Computed values

## Y2CrZnAs2O2 (P-4m2)
DFT (r2SCAN) results
average volume per atom: 17 Å3/atom

## YMgAg (P-62m)
DFT (r2SCAN) results
Y 4d partial density of states at the Fermi level per eV per Y atom: 1.39
Ag 4d partial density of states at the Fermi level per eV per Ag atom: 0.049

## FrPuSbO6 (C2/m)
DFT (r2SCAN) results
average volume per atom: 17 Å3/atom

## KCrUO6(NO3) (P21/c)
DFT (r2SCAN) results
n(U 5f) per atom summed over filled states: 2.6
centroid of the occupied U 5f PDOS (E_VBM = 0): -1.53 eV
n(N 2p) per atom summed over filled states: 1.8
centroid of the occupied N 2p PDOS (E_VBM = 0): -7.44 eV
n(O 2p) per atom summed over filled states: 4.5
centroid of the occupied O 2p PDOS (E_VBM = 0): -2.18 eV